Computed values

| Compound | Case | Method | Remark | Decadic logarithm of the rate coefficient in s⁻¹ for reaction out of the adsorbed state at 250 °C |
|---|---|---|---|---|
| amorphous SiO2 with 4.1 OH per nm² | reaction Ru(acac)2(CO)2 → Ru(acac)2(CO)* + CO (Ru(acac)2(CO)2 = bis(acetylacetonato)dicarbonylruthenium) at a full inhibitor layer of acetic acid (bound by AcOH + OH* → C2H3O2* + H2O; 3.4 per nm²), less one molecule per cell,, 1.45 nm² cell, gas at 10 Pa | transition-state theory on optB88-vdW//r2SCAN+rVV10 | not checked against measurements; one patch of a glass that a learned potential made; the slab has a lower form; with estimated vibrations | -8.7 |